Computed values

Compound; Symmetry; System; Theory; Remark; Result
Ni3Fe; P4/mmm; -; r²SCAN; -; calculated energy gap 0.00 eV
Zn8N4HF3; C222; -; MS1; -; mean atomic volume 11.1 Å³/atom
ZrTiMoCu; F-43m; -; M06-SX; -; density of states within about 0.4 eV of the Fermi energy 0.532 states/eV per atom
WAlO4; C2/m; B-on-O substitution (site 2 of 3), 1 in 24; HSE; -; "a 9.172 angstrom; unit-cell parameter b 5.793 angstrom; c lattice constant 4.558 angstrom; average distance from the dopant site to its 3 nearest neighbors 2.044 angstrom; relative change in volume per atom 2.411 %"
LaYGeSe; R3m; (11-20) facet, 4.2 Å film; r2SCAN+SOC; doubtful: it includes the strain energy of another functional's geometry; surface energy per unit area 1.00 J m-2
AcAuAsH; P3m1; Pb-on-Au substitution, 1 in 8; PET-OMat-S (machine-learned potential); -; energy of substitution 2.38 eV
YCo2AlC; Cmcm; (100) facet, 3.8 Å film; r2SCAN+rVV10; doubtful; density of states within about 0.2 eV of the Fermi energy 0.768 states/eV per atom
TaWS2Se2; -; Sb-on-Se substitution (next to 1 Ta and 2 W) in a sheet, 1 in 12; HSE; doubtful; E_vac − EF 5.89 eV
Ca4O3F2; C2/m; -; HSE; -; mean atomic volume 15.4 Å³/atom
SrCa2N2; P-3m1; (11-20) facet, 5.9 Å film; mBEEF; doubtful: it includes the strain energy of another functional's geometry; surface energy per unit area 1.15 J m-2
Ta2Fe3Co; R-3m; neutral O interstitial, 24-atom cell, from the pure elements; GGA-PBEsol; -; formation energy -0.90 eV
Sr2PdAuIn4; Amm2; Pt-on-Pd substitution, 1 in 4; GGA-PBEsol; -; energy of substitution -0.24 eV